Computed values

PBEsol gives Al lattice sites left vacant at random in cubic triniobium aluminide (Nb3Al) (Pm-3n) (25% of Al sites, equivalent to 6.2 per 100 total lattice sites) (remark: the lattice partly rebuilt itself on relaxing; not fully relaxed) an atomic RMSD from ideal lattice sites of 0.42 Å and an ε₁,max over all cells, relative to the perfect crystal at equal volume, ±2 points of 2.5 %.
PBEsol gives W randomly substituted for Ni in orthorhombic nickel monosilicide (NiSi) (Pnma) (12% of Ni sites, equivalent to 6.2 per 100 total lattice sites) (remark: a cell changed shape, which a film might not allow) an atomic RMSD from ideal lattice sites of 0.15 Å and an ε₁,max over all cells, relative to the perfect crystal at equal volume, ±2 points of 5.2 %.
PBEsol gives Mo randomly substituted for Al in tetragonal copper dialuminide (CuAl2) (I4/mcm) (9% of Al sites, equivalent to 6.2 per 100 total lattice sites) an atomic RMSD from ideal lattice sites of 0.16 Å and an ε₁,max over all cells, relative to the perfect crystal at equal volume, ±2 points of 1.7 %.
PBEsol gives Ni randomly substituted for Ta in cubic tantalum metal (Ta) (Im-3m) (defect-to-lattice-site ratio 12.0:100) an atomic RMSD from ideal lattice sites of 0.09 Å and an ε₁,max over all cells, relative to the perfect crystal at equal volume, ±2 points of 0.7 %.
PBEsol gives Ru randomly substituted for Al in cubic aluminum (Al) (Fm-3m) (defect-to-lattice-site ratio 2.9:100) an atomic RMSD from ideal lattice sites of 0.07 Å and an ε₁,max over all cells, relative to the perfect crystal at equal volume, ±2 points of 0.5 %.
PBEsol predicts that Pt randomly substituted for Ti in orthorhombic titanium disilicide (TiSi2) (Fddd) (9% of Ti sites, equivalent to 2.9 per 100 total lattice sites) has an atomic RMSD from ideal lattice sites of 0.06 Å and an ε₁,max over all cells, relative to the perfect crystal at equal volume, ±2 points of 0.6 %.
PBEsol gives anti-site disordering in cubic cobalt monosilicide (CoSi) (P2_13) (S = 0.75, where S = 1 is full order and S = 0 a random alloy, magnetic moments started ferromagnetic) an atomic RMSD from ideal lattice sites of 0.29 Å and an ε₁,max over all cells, relative to the perfect crystal at equal volume, ±2 points of 1.7 %.
PBEsol gives randomly placed Cl atoms on Co sites in CoSi2 (Fm-3m) (2.9 per 100 lattice sites, or 9% of the Co sites) (remark: many defects may have changed form on relaxing) an atomic RMSD from ideal lattice sites of 0.20 Å and an ε₁,max over all cells, relative to the perfect crystal at equal volume, ±2 points of 0.8 %.
PBEsol gives F randomly substituted for N in cubic hafnium mononitride (HfN) (Fm-3m) (24% of N sites, equivalent to 12.0 per 100 total lattice sites) (remark: the lattice partly rebuilt itself on relaxing; a cell changed shape, which a film might not allow) an atomic RMSD from ideal lattice sites of 0.56 Å and an ε₁,max over all cells, relative to the perfect crystal at equal volume, ±2 points of 3.7 %.
PBEsol predicts that anti-site disordering in trigonal intermetallic Ni2Al3 (P-3m1) (long-range order parameter S = 0.50, with 1 fully ordered and 0 fully disordered) (remark: the lattice partly rebuilt itself on relaxing; not fully relaxed) has an atomic RMSD from ideal lattice sites of 0.63 Å and an ε₁,max over all cells, relative to the perfect crystal at equal volume, ±2 points of 0.5 %.
PBEsol predicts that Ge randomly substituted for Ir in cubic iridium (Ir) (Fm-3m) (defect-to-lattice-site ratio 12.0:100) has an atomic RMSD from ideal lattice sites of 0.08 Å and an ε₁,max over all cells, relative to the perfect crystal at equal volume, ±2 points of 0.4 %.
PBEsol predicts that randomly placed I atoms on W sites in W (Im-3m) (6.0 per 100 lattice sites) has an atomic RMSD from ideal lattice sites of 0.06 Å and an ε₁,max over all cells, relative to the perfect crystal at equal volume, ±2 points of 0.1 %.
PBEsol predicts that Zn randomly substituted for Rh in cubic rhodium metal (Rh) (Fm-3m) (defect-to-lattice-site ratio 12.0:100) has an atomic RMSD from ideal lattice sites of 0.02 Å and an ε₁,max over all cells, relative to the perfect crystal at equal volume, ±2 points of 0.1 %.
PBEsol gives Zn randomly substituted for Al in cubic nickel monoaluminide (NiAl) (Pm-3m) (50% of Al sites, equivalent to 25.0 per 100 total lattice sites) an atomic RMSD from ideal lattice sites of 0.02 Å and an ε₁,max over all cells, relative to the perfect crystal at equal volume, ±2 points of 0.2 %.